Simulation summary

Compound & Space group & Case & Functional & Shortest chlorine-ruthenium distance [Å] & Cl offset from the closest perfect-lattice Ru position (a vacancy) [Å] \\
\hline
ruthenium metal & P63/mmc & one chlorine atom captured by a single vacancy, Cl coordinated by 9 Ru & r²SCAN & 2.30 & 0.55 \\